crystal, symmetry, method, result
Fe1 Hf3 Sn2 Zr3, P-62m, r2SCAN, Hf 5d partial density of states at the Fermi level per eV per Hf atom 0.75; Zr 4d partial density of states at the Fermi level per eV per Zr atom 0.96; Fe 3d partial density of states at the Fermi level per eV per Fe atom 0.72; Sn 5s partial density of states at the Fermi level per eV per Sn atom 0.008; Sn 5p partial density of states at the Fermi level per eV per Sn atom 0.19
Fe4 Ir5 V4, I4/m, r2SCAN, V 3d partial density of states at the Fermi level per eV per V atom 0.95; Fe 3d partial density of states at the Fermi level per eV per Fe atom 0.79; Ir 5d partial density of states at the Fermi level per eV per Ir atom 0.46
In1 Sb1 Ta6, Pm-3, r2SCAN, Ta 5d partial density of states at the Fermi level per eV per Ta atom 1.40; In 5s partial density of states at the Fermi level per eV per In atom 0.025; In 5p partial density of states at the Fermi level per eV per In atom 0.33; Sb 5s partial density of states at the Fermi level per eV per Sb atom 0.021; Sb 5p partial density of states at the Fermi level per eV per Sb atom 0.16
Hf2 P1 Pd8, Immm, r2SCAN, Hf 5d partial density of states at the Fermi level per eV per Hf atom 0.30; Pd 4d partial density of states at the Fermi level per eV per Pd atom 0.11; P 3p partial density of states at the Fermi level per eV per P atom 0.19
Cd3 Y1, Cmcm, r2SCAN, Y 4d partial density of states at the Fermi level per eV per Y atom 1.09; Cd 4d partial density of states at the Fermi level per eV per Cd atom 0.010
Al1 Ga2 V8, C2/m, r2SCAN, V 3d partial density of states at the Fermi level per eV per V atom 0.66; Ga 4s partial density of states at the Fermi level per eV per Ga atom 0.007; Ga 4p partial density of states at the Fermi level per eV per Ga atom 0.078; Al 3p partial density of states at the Fermi level per eV per Al atom 0.083
Co2 La3, R-3c, r2SCAN, La 5d partial density of states at the Fermi level per eV per La atom 0.51; La 4f partial density of states at the Fermi level per eV per La atom 0.057; Co 3d partial density of states at the Fermi level per eV per Co atom 0.34
Al3 N1 Zr3, Fd-3m, r2SCAN, Zr 4d partial density of states at the Fermi level per eV per Zr atom 0.76; Al 3p partial density of states at the Fermi level per eV per Al atom 0.21; N 2p partial density of states at the Fermi level per eV per N atom 0.12
B19 VPt, -, r2SCAN, V 3d partial density of states at the Fermi level per eV per V atom 0.64; Pt 5d partial density of states at the Fermi level per eV per Pt atom 0.15
Ba1 Ge1 Pd3, Imma, r2SCAN, Ba 5d partial density of states at the Fermi level per eV per Ba atom 0.23; Pd 4d partial density of states at the Fermi level per eV per Pd atom 0.25; Ge 4s partial density of states at the Fermi level per eV per Ge atom 0.035; Ge 4p partial density of states at the Fermi level per eV per Ge atom 0.76
KHgPd2F8, P-1, r2SCAN, Hg 5d partial density of states at the Fermi level per eV per Hg atom 0.005; Pd 4d partial density of states at the Fermi level per eV per Pd atom 0.82; F 2p partial density of states at the Fermi level per eV per F atom 0.054
YIrGa, Pnma, r2SCAN, Y 4d partial density of states at the Fermi level per eV per Y atom 0.56; Ir 5d partial density of states at the Fermi level per eV per Ir atom 0.40; Ga 4s partial density of states at the Fermi level per eV per Ga atom 0.038; Ga 4p partial density of states at the Fermi level per eV per Ga atom 0.50